Calculated properties

amorphous In-Zn-O with In:Zn = 1:1, Zn atom (neighbours O at 1.93, 1.96, 2.05 and 2.06 Å; H at 1.87 Å; nearest metal Zn at 2.77 Å; 1.87 Å from the defect) at interstitial H (charge 0; as H on metal; nearest metals Zn at 1.6 Å, Zn at 1.9 Å, In at 2.4 Å, Zn at 3.1 Å and Zn at 3.2 Å) | HSE06 on r2SCAN geometries (remark: a learned potential made the glass; the structure isn't a minimum in HSE06; this form is never the stable one in HSE06) | site-projected s spin magnetisation (PAW sphere) -0.009 electrons | atomic p spin population (PAW sphere) -0.006 electrons | d contribution to the atomic spin moment inside the PAW sphere 0.040 electrons
the gas-phase reaction WCp2H2 + HF → WCp2HF + H2 | ωB97M(2)//PBE0-D3(BJ) (remark: not checked against measurements; the barrier from the reactants' complex may be much higher) | apparent enthalpy barrier of the single step at 298 K, relative to infinitely separated reactants 172.0 kJ/mol